Simulation summary

Formula, Space group, Case, Theory, Remark, Result
Ti2MnF9, P-3m1, "substitutional Zr on the Ti site (ZrTi), dopant: Zr, 16.7%", r²SCAN+rVV10, -, cell spin magnetic moment 18 Bohr magnetons; maximum site-projected spin moment 4.356 Bohr magnetons
BiAlB2O6, C2, "substitutional Cd on the Al site (CdAl), 1 out of 4", LDA, -, cell spin magnetic moment 1 Bohr magnetons; maximum site-projected spin moment 0.141 Bohr magnetons
La2Cu2O5, Pbam, -, r2SCAN, -, DOS within ~0.4 eV of EF 0.238 states/eV per atom
CrNi4, I4/m, "(100) surface, 8.3 Å film", mBEEF, doubtful, DOS within ~0.2 eV of EF 1.312 states/eV per atom
TaIr2Cu (100), I4/mmm, 4.0-Å-thick slab, r²SCAN+SOC, -, DOS within ~0.2 eV of EF 0.821 states/eV per atom
TiSi2, P3212, "Ca substituting for Ti, 1 in 9", PBEsol, -, DOS within ~0.4 eV of EF 0.493 states/eV per atom
ScTe (scandium monotelluride), P4/nmm, "(110) surface, 14.1-Å-thick slab", r2SCAN, -, average nearest-neighbor distance ⟨dNN⟩ 2.861 Å; geometric slab thickness excluding atomic radii 12.12 Å; closest atom–atom distance 2.785 Å
EuPt4In, F-43m, "La substituting for Eu, 1 in 4", PBEsol, -, energy of substitution -0.54 eV